compound & theory & remark & result \\
\hline
tetragonal InGaAs2(112) [zincblende (110)]/bixbyite Lu2O3(110) heterointerface & r²SCAN+rVV10 with HSE06 band edges & - & valence band offset (InGaAs2 relative to Lu2O3) 2.59 eV; conduction band offset (InGaAs2 relative to Lu2O3) -2.56 eV \\
hexagonal InGaO3(0001) on top of trigonal MgAl2C2(0001) & r²SCAN+rVV10 & - & ideal work of separation (W_sep) 1.48 J/m²; minimum atom–atom distance between film and substrate 1.84 Å; interface dipole -0.14 eV \\
Pnma NiSi(001) on R-3 TiNb3O6(11-20) & r²SCAN+rVV10 & - & minimum atom–atom distance between film and substrate 1.69 Å; interface dipole 0.04 eV \\
LaB6 on Si(100) & r²SCAN with HSE06 band edges & this method failed its lab check & Schottky barrier to the conduction band 0.45 eV; Schottky barrier to the valence band 0.67 eV \\